## polar orthorhombic (Pca21) HfO2 with Ba on 6.25% of the cation sites and Mo on 6.25% of the cation sites, stress-free, one quasi-random Hf28Ba2Mo2O64 cell, uniform polarization reversal through the tetragonal structure
LDA results
remark: the same calculation in r2SCAN+rVV10 missed its lab check; the tetragonal structure is distorted; real films switch at far lower fields
intrinsic coercive field from the maximum slope of the switching path, forward: 10.6 MV/cm
backward intrinsic coercive field (maximum-slope estimate from the switching path): 11.7 MV/cm

## amorphous Al2O3 film on amorphous SiO2, O atom (bonded to 4 Al at 1.82 to 1.99 Å; 4.8 Å from the defect's centre; 1.6 Å into the amorphous Al2O3 from the interface) at an O vacancy with added 2 F (charge 0; 1.8 Å into the amorphous Al2O3 from the interface) in a stack
r2SCAN ΔSCF on HSE06 geometries results
remark: atoms' shifts narrowly missed their lab check; one small model of the interface; includes a wider rearrangement of the stack
ΔEB(O 1s) relative to the same atom in the defect-free system: 0.44 eV

## 2H-AlN, defect pair of substitutional Y on the Al site and substitutional Zn on the Al site, charge 0, spin 1/2, about Cs symmetry
DD-PBE0 on HSE06 geometries results
spin population summed over all Al atoms: 0.00 electrons
spin population summed over all N atoms: 0.94 electrons
spin population summed over all Y atoms: 0.03 electrons
spin population summed over all Zn atoms: 0.03 electrons

## shorted capacitor of tetragonal (P42/nmc) Hf0.5Zr0.5O2 (100) between RuAl(110) electrodes, 8 cation planes thick, ordered alloy, clamped to the polar phase's lattice, pseudocubic indices, fourfold axis in the plane along the polar phase's long axis, CsCl-type RuAl strained to fit the film, abrupt single-domain model
HSE06 band edges on the r2SCAN+rVV10 line-up results
remark: this method missed its lab check
n-type Schottky barrier height ΦBn (mean of the two interfaces): 1.74 eV
mean Schottky barrier for holes at the two interfaces: 4.25 eV

## cubic La2O3, substitutional Ca on the La site, on the 24d site with 6 O neighbours at a mean 2.45 Å
r2SCAN with HSE06 band edges results
remark: r2SCAN misplaces the host's 4f levels; the host's gap may be too narrow; the carriers probably lie mostly on the host's atoms; this method missed its lab check
trap level Et − Ev (+1/-1): 0.88 eV
trap depth Ec − Et (+1/-1): 4.04 eV

## gas-phase ligand exchange MoHCp(CO)3 + SiH2Cl2 → MoCpCl(CO)3 + SiH3Cl
ωB97X-D3(BJ) results
ΔS_rxn at 298 K and 1 bar: -6.2 J/(mol K)
ZPE contribution to the enthalpy of reaction: -0.5 kJ mol⁻¹

## loss of one O atom from adsorbed HCOOH to the Mo(321) surface, leaving CHOH* and O*, at an iodine precoverage of 5.4 atoms per nm², 1.11 nm² cell
rev-vdW-DF2 results
remark: this method missed its lab check on clean surfaces' barriers; the layer rearranges into a higher form than its reference, and a lower one may exist; any barrier to entering the layer is left out
transition-state energy relative to the gas-phase reactant: -0.32 eV

## beta-Si3N4 (0001) (clean surface), C atom (in C2F2; bonded to F and C, and to N of the surface) of reacted hexafluorobutadiene (split into C2F3 (on N and Si), C2F2 (on N and Si) and F (on Si)), coverage 0.67 per nm²
PBEsol ΔSCF on r2SCAN+rVV10 geometries results
remark: not checked against measurements; the surface is metastable, as it has a lower form; other products may be lower
C 1s CLS vs. the C site with 2 F and one C as bonded neighbors in gas-phase C4F6: -2.82 eV